crystal & system & functional & remark & ⁷⁵As isotropic hyperfine coupling constant a_iso [MHz] & ⁷⁵As anisotropic hyperfine constant b (A∥ = a + 2b) [MHz] \\
\hline
zinc-blende GaAs & oxygen on the arsenic site adjacent to silicon on the gallium site, charge -1, spin 1/2, about Cs symmetry, nucleus: As with 4 Ga at 2.43 to 2.55 Å, 2.55 Å from the atom with the most spin, mean of 2 alike & PBEsol on HSE06 geometries & this charge is never the stable one; not a gapped ground state in this method; the isotropic part lacks core polarization; in a test radical the isotropic part was over 25% off the all-electron value & 73.8 & 5.35 \\